Simulation summary

BaCu₂O₂ (I4₁/amd), bromine-on-oxygen substitution, 1 of 12 replaced
functional: r²SCAN
remark: doubtful: the moment doesn't fit the electron count, so bands are partly filled on this k-mesh
total spin moment ms of the cell: 0.774 μ_B
maximum spin magnetic moment on a single atom: 0.138 μ_B

cotunnite hafnia (Pnma), tungsten-on-hafnium substitution, 1 of 8 replaced
functional: PBEsol+SOC
total spin moment ms of the cell: 1.965 μ_B
maximum spin magnetic moment on a single atom: 1.358 μ_B
maximum absolute m_orb over all atomic sites: 0.212 μ_B

ScNiAlO₄ (Imma), neutral scandium vacancy, 28 atoms per supercell
functional: r2SCAN+rVV10
remark: not the ground state; doubtful: the moment doesn't fit the electron count, so bands are partly filled on this k-mesh
total spin moment ms of the cell: 10.87 μ_B
maximum spin magnetic moment on a single atom: 1.869 μ_B

FePd9Sn2 (P4/mmm), neutral H interstitial, 24-atom cell
functional: HSE12s
total spin moment ms of the cell: 9.043 μ_B
maximum spin magnetic moment on a single atom: 4.066 μ_B

Ga₃AlP₄ (P1̄), neutral aluminum vacancy, 32 atoms per supercell
functional: LDA
remark: doubtful: the moment doesn't fit the electron count, so bands are partly filled on this k-mesh
total spin moment ms of the cell: 0.534 μ_B
maximum spin magnetic moment on a single atom: 0.058 μ_B

Rb2ZrClBr5 (I4mm), S substituting for Cl, 1 in 4
functional: r²SCAN
total spin moment ms of the cell: 1 μ_B
maximum spin magnetic moment on a single atom: 0.559 μ_B

Cu2ZnSnS4 (I-4), Ni substituting for Sn, 1 in 5
functional: r²SCAN
total spin moment ms of the cell: 2 μ_B
maximum spin magnetic moment on a single atom: 1.300 μ_B

Ba2HfOS3 (Immm), P substituting for S (next to 1 Hf), 1 in 15
functional: r²SCAN
total spin moment ms of the cell: 1 μ_B